amorphous Al2O3 with 7.2 OH per nm², Cl atom (bonded to Si) of intact adsorbed Si(nPr)Cl3, coverage 0.90 per nm² by r2SCAN ΔSCF on r2SCAN+rVV10 geometries (remark: its lab check passed, but had no case like this; one small patch, and a learned potential made the glass; the surface is metastable, as it has a lower form; at best metastable, as a reacted form is lower; a bond of the surface opens) -> core-level Cl 2p3/2 binding energy (from the vacuum level of the adsorbate-free surface, calibrated to one measured line) 204.89 eV
non-crystalline In-Ga oxide of metal composition In:Ga = 3:1, O atom (bonded to 3 In; 1.81 Å from the defect) at interstitial H (charge -1; as a hydroxyl; nearest metals In at 2.5 Å, In at 2.5 Å, In at 2.8 Å, In at 3.0 Å and In at 3.1 Å) by LAK on r2SCAN geometries (remark: such values missed their lab check; a learned potential made the glass; it may ionize in a larger cell; metals trap two of the electrons, and in HSE06 such forms are almost never as stable as charge +1; includes a lasting rearrangement of the glass) -> quadrupole coupling C_Q of ¹⁷O 4.32 MHz
germanium-I, substitutional Cu impurity, at the measured lattice, charge -3, atom: Ge with 1 Cu at 2.28 Å and 3 Ge at 2.45 to 2.46 Å, 2.3 Å from the defect by r2SCAN -> Bader charge of Ge (ground state) 0.05 e, change in the Bader charge of Ge (from the perfect crystal) 0.05 e
polar o-HfO2 with 6.25% of the cations replaced by Fe and 1.56% of the O sites left vacant as compensation, fully relaxed Hf30Fe2O63 supercell, one special quasi-random structure by HSE06 (remark: not checked against measurements) -> Hill bulk modulus 191 GPa, Hill shear modulus 105 GPa
SiH4 adsorbed on Ni/Si-terminated NiSi(111) precovered with 1.3 (Cp) per nm², 1.54 nm² cell by optB88-vdW//rev-vdW-DF2 (remark: the same calculation in rev-vdW-DF2 missed its lab check on clean surfaces; an adsorbed state may be short-lived) -> adsorption energy (negative if bound) -0.32 eV
clean Cu(111) surface, reaction HfCp(NMe2)3 → C11H22HfN3* + H* (by C-H scission; HfCp(NMe2)3 = (cyclopentadienyl)tris(dimethylamido)hafnium) at a full inhibitor layer of acetylacetone (enol) (bound by Hacac → C5H7O2* + ½ H2; 2.7 per nm²), cell footprint 1.48 nm² by r2SCAN+rVV10 (remark: the inhibitors move aside, over an unknown barrier) -> Bader charge of the reacting Cu atom at the transition state 0.06 e, Bader charge of the reacting C atom at the transition state 0.53 e, Bader charge of the reacting H atom at the transition state -0.27 e
reaction Rh(C2H4)2(Cp)* + H* → Rh(C2H4)2* + CpH* on Rh(211) by harmonic transition-state theory on rev-vdW-DF2 (remark: this method missed its lab check on barriers; only an estimate, as no saddle converged) -> log10 of the forward rate constant in s⁻¹ (200 °C, per site at unit coverages) 5.5, log10 of the forward rate constant in s⁻¹ (300 °C, per site at unit coverages) 6.9, log10 of the forward rate constant in s⁻¹ (400 °C, per site at unit coverages) 7.9
Ru substituting for one Si atom at a depth of 4.2 Å in Si-terminated RhSi(011) (MnP structure), cell edges b₀ < a₀ < c₀ by RPBE on rescaled rev-vdW-DF2 geometries (remark: the same calculation in rev-vdW-DF2 missed its lab check on pure metals) -> substitution energy (Ru taken from solid Ru, Si returned to solid Si) 3.82 eV